Crystal; Space group; Case; Functional; Vacuum work function [eV]
ZrTa2C3; Immm; (001) surface, 9.6 Å film; PBE; 4.31